Computed values

## Fe3CoNi6 in P21/m
r²SCAN+rVV10 results
DOS near E_F (about ±0.4 eV): 0.647 states/eV per atom
spin polarization around the Fermi energy: -58.32 %
largest local magnetic moment (spin contribution): 3.116 Bohr magnetons

## Ag5ZnSb in P4/mmm
SG4 results
DOS near E_F (about ±0.4 eV): 0.348 states/eV per atom

## Ba2GeTe5 in Cm
BEEF-vdW results
DOS near E_F (about ±0.4 eV): 0.150 states/eV per atom

## Mg4Pt3 in R-3m, Au substituting for Pt (14-fold site), 1 in 12
HSEsol results
DOS near E_F (about ±0.4 eV): 0.283 states/eV per atom

## Ca2TaIr4Si3 in P-4m2, neutral missing Si atom (4-fold site), 30-atom simulation cell
DFT (r2SCAN) results
DOS near E_F (about ±0.4 eV): 0.411 states/eV per atom

## Ca3Ni2Ga3 in P-1
r²SCAN+rVV10 results
DOS near E_F (about ±0.4 eV): 0.476 states/eV per atom

## Hf2ZrNi2Si3 in C2/m, substitutional Ga impurity at the Si site (next to 1 Hf, 3 Ni, 1 Si and 4 Zr), 8.33% Ga substitution
TM results
DOS near E_F (about ±0.4 eV): 0.559 states/eV per atom

## TiRh4Zn2Al in P4/mmm, substitutional vanadium impurity at the Ti site, substitution level 1/4
DFT (r2SCAN) results
DOS near E_F (about ±0.4 eV): 0.240 states/eV per atom

## Mn3CoSi in P213
DFT (r2SCAN) results
DOS near E_F (about ±0.4 eV): 0.527 states/eV per atom
spin polarization around the Fermi energy: -10.47 %
largest local magnetic moment (spin contribution): 3.692 Bohr magnetons

## La2Zn3InAl4 in P-4m2, neutral Al on the La site, 30-atom simulation cell
DFT (r2SCAN) results
DOS near E_F (about ±0.4 eV): 0.282 states/eV per atom

## YNbSn in P4/nmm, neutral Nb on the Y site, 24-atom simulation cell
hybrid DFT (HSE06) results
DOS near E_F (about ±0.4 eV): 0.588 states/eV per atom

## MgIn2VO6 in R3, neutral missing Mg atom, 40-atom simulation cell
DFT-PBEsol results
remark: doubtful: the cell isn't fully relaxed
DOS near E_F (about ±0.4 eV): 0.259 states/eV per atom
spin polarization around the Fermi energy: 79.18 %
net spin magnetisation per cell: 2 Bohr magnetons
largest local magnetic moment (spin contribution): 0.513 Bohr magnetons

## NbRu2RhAl2 in P4mm, substitutional Au impurity at the Ru site (8-fold site), substitution level 1/8
r²SCAN+rVV10 results
DOS near E_F (about ±0.4 eV): 0.447 states/eV per atom

## TaPtSSe3 in P3m1, substitutional Sb impurity at the Se site (site 3 of 3), substitution level 1/12
MS1 results
DOS near E_F (about ±0.4 eV): 0.453 states/eV per atom

## RhCo3N in Pm-3m
DFT (LDA) results
DOS near E_F (about ±0.4 eV): 1.427 states/eV per atom
spin polarization around the Fermi energy: -38.32 %
largest local magnetic moment (spin contribution): 1.443 Bohr magnetons

## Ti3GeN in Cmcm, neutral C interstitial, 30-atom cell
DFT (r2SCAN) results
DOS near E_F (about ±0.4 eV): 0.499 states/eV per atom